Calculated properties

When tetragonal Ag2 Au1 Mg2 Sc2 Tl1 [#115] is calculated with DFT (r2SCAN), the ε_2^inter(0.5 eV) is 57, the ε_2^inter(0.75 eV) is 53, the ε_2^inter(1 eV) is 38, the ε_2^inter(1.25 eV) is 24, the ε_2^inter(1.5 eV) is 16 and the ε_2^inter(2 eV) is 9.7.
We ran r2SCAN+rVV10 on MgAl2Te4 [I-42m] and found that its volume per atom is 32 A^3/atom.
We ran DFT (r2SCAN) on hexagonal C1 S1 Sc1 Y1 [#186] and found that its minimum scandium–carbon bond distance d_min is 2.40 Å, its minimum yttrium–carbon bond distance d_min is 2.47 Å and its minimum scandium–sulfur bond distance d_min is 2.69 Å.
When rhombohedral Sb3 Sr1 Zn3 [#148] is calculated with r2SCAN+rVV10, the calculated band gap including spin-orbit coupling is 0.00 eV.
When LaAu2O4 [I41/a] is calculated with r2SCAN shifted to the HSE06 gap, the refractive index n (λ → ∞) is 2.51, the electronic dielectric constant is 6.29, the 589 nm refractive index is 2.63, the zero-frequency electronic birefringence Δn(0) is 0.159, the Δn at 589 nm is 0.761 and the E_onset (direct absorption, α = 1/μm) is 1.91 eV.
We ran r2SCAN+rVV10 on orthorhombic cesium copper tribromide (CsCuBr3) [#20] and found that its effective hole mass parallel to a is 1.2 m₀, its m_h* along c is 3.9 m₀ and its hole effective mass along the b axis is 4.3 m₀.
We ran r2SCAN+rVV10 on monoclinic H4 O6 Rb2 Te1 [#15] and found that its n(Rb 4p) per atom summed over filled states is 6.0, its barycentre of the filled part of the Rb 4p band referenced to the valence band edge E_v is -8.65 eV, its n(H 1s) per atom summed over filled states is 0.3, its barycentre of the filled part of the H 1s band referenced to the valence band edge E_v is -5.71 eV, its n(Te 5s) per atom summed over filled states is 0.7 and its barycentre of the filled part of the Te 5s band referenced to the valence band edge E_v is -9.51 eV.
When monoclinic Ba1 Bi1 N1 O5 [#8] is calculated with DFT (r2SCAN), the magnitude of the Bi quadrupole coupling constant is 408 MHz and the highest ν_NQR(Bi) is 67.2 MHz.